Simulation summary

r²SCAN+rVV10 gives Cs₂Pb₂Br₅F [Amm2] an electron density of states mass of 0.82 m_e, an effective density of conduction states at 300 K of 1.9e+19 per cm³, a distance to the next conduction band of 0.14 eV, a hole mass of 0.28 m_e, a hole density of states mass of 0.31 m_e and an effective density of valence states at 300 K of 4.3e+18 per cm³.